Calculated properties

Ti0.95Hf0.05O2 [Pbca], random alloy by r2SCAN → average nearest-neighbor distance d(Ti–O) 1.96 Å, average nearest-neighbor distance d(Hf–O) 2.06 Å
Al₃PtHf₂(01-12) slab [R-3m], terminated by a half layer of Hf over 2 Al by r2SCAN → work function 3.8 eV
TiAl3-type Ga₃Hf(1 0 1) slab, terminated by Ga over Ga and Hf by r2SCAN → work function 4.4 eV
Zn₃Rb₂S₄(0 1 1) slab [Ibam], terminated by ZnS over Rb by r2SCAN → calculated surface gap 3.29 eV
WLu₂O₆ [P2₁2₁2₁], point defect Zr_Lu, 4a site, fractional coordinates 0.01, 0.1, 0.47, growth limit where the defect forms most readily by r²SCAN with HSE06 band edges (remark: further charges may be stable) → midgap formation energy -0.88 eV
CeCsF₅(0 0 1) slab [P2₁/c], terminated by CsF over Cs, from the bulk band edges by r2SCAN → ionization energy 8.4 eV
wurtz-stannite ZnCu₂SiS₄, point defect V_S, 4b lattice site, (x, y, z) = (0.24, 0.83, 0.87), growth limit where this defect forms most easily by r²SCAN with HSE06 band edges (remark: further charges may be stable) → midgap formation energy 2.34 eV
Au₂MgY(1 0 0) slab [Fm-3m], terminated by YMg over 2 Au by r2SCAN → work function 3.2 eV
monoclinic Pt₂LaGe₂(1 0 -1) slab [P2₁/c], terminated by a half layer of Pt over Pt, LaGe, Ge, Ge, LaGe, Pt, 2 Pt and Pt by r2SCAN → directionally averaged tensile surface stress 0.7 N/m
ZnSnSb₀.₅P₁.₅ [I-42d], randomly mixed alloy by r²SCAN+rVV10 → average volume per atom 24 Å^3/atom
Na6CdCl8 [Fm-3m], interstitial H by r²SCAN with HSE06 band edges → ZPL position for hole capture by a center of charge 0 3.29 eV, lattice reorganization energy λ (h⁺ capture, initial q = 0) 2.41 eV, avg. phonon energy (h⁺ capture at q = 0) 96 meV, classical barrier for nonradiative hole capture in charge state 0 0.08 eV
Ca2MgWO6 [P21/c], N on O's site, site 4e at 0.26 0.72 0.45 by r²SCAN with HSE06 band edges (remark: further charges may be stable) → (+3/+2) charge transition level above the VBM 1.10 eV, (+3/+2) charge transition level below the CBM 3.75 eV, (+2/0) charge transition level above the VBM 1.89 eV, (+2/0) charge transition level below the CBM 2.96 eV, (0/−1) charge transition level above the VBM 1.97 eV, (0/−1) charge transition level below the CBM 2.88 eV
BaC₂(1 1 1) slab [C2/c], terminated by C over Ba by r2SCAN → C surface-atom displacement along the outward normal, referenced to the slab center -0.29 Å
Ba₂P₂TeO₉ [P-1], point defect Hᵢ by DD-RSH-CAM → (+1/−1) charge transition level above the VBM 4.82 eV, (+1/−1) charge transition level below the CBM 2.27 eV
ordered BeGeAs₁.₅P₀.₅ [C2], point defect V_Ge by r²SCAN with HSE06 band edges (remark: further charges may be stable) → emission bandwidth at 300 K for electron capture by a center of charge +1 0.34 eV
Ba2P7Br [P21/m], (001) surface, ending in P over P and Ba by r²SCAN+rVV10 → surface energy γ 0.4 J m-2
Ga7AlO12 [P-1], (110) surface, ending in Ga3AlO8 over 4 Ga by r2SCAN → Ga surface-atom displacement along the outward normal, referenced to the slab center -0.11 Å, Al surface-atom displacement along the outward normal, referenced to the slab center -0.16 Å
antipolar orthorhombic ZrO₂, point defect Hᵢ by r²SCAN with HSE06 band edges → (+1/−1) charge transition level above the VBM 4.12 eV, (+1/−1) charge transition level below the CBM 1.25 eV
ordered MgSe₀.₂S₀.₈(1 1 2) slab [I4/mmm], terminated by MgSe over MgS, from the bulk band edges by r2SCAN → ionization energy 5.6 eV
Ba4WN4Cl2 [P21/m], (001) surface, ending in Ba over Cl by r²SCAN+rVV10 → Ba surface-atom displacement along the outward normal, referenced to the slab center -0.07 Å
Ag2MgSiS4 [I-4], Dy on Ag's site, site 2c at 0 0.5 0.25 by r²SCAN with HSE06 band edges (remark: further charges may be stable) → emission FWHM at 300 K for hole capture in charge state +1 0.26 eV
Ca3InP3 [Pnma], In on P's site, site 4c at 0.05 0.25 0.37, in the growth that favours it most by r²SCAN with HSE06 band edges → E_f(q = +4, EF = E_VBM) 1.83 eV, E_f(q = +3, EF = E_VBM) 1.78 eV, E_f(q = +2, EF = E_VBM) 1.68 eV, E_f(q = +1, EF = E_VBM) 1.73 eV, E_f(q = 0, EF = E_VBM) 2.08 eV, E_f(q = -1, EF = E_VBM) 2.74 eV
MgCu₂GeTe₄ [I-42m], hole trapped by its own lattice distortion by r²SCAN+rVV10 (remark: no self-trapped carrier was found) → polaron stabilization energy 0.00 eV
C₁₈H₁₀N₄O₄Zn(0 1 -1) slab [P-1], terminated by H (out of OH) over H (out of ZnCH), C, C, H, a half layer of C, N, ZnC (out of ZnCH), C, O (out of OH) and N, from the bulk band edges by r²SCAN+rVV10 → CBM depth below vacuum 3.2 eV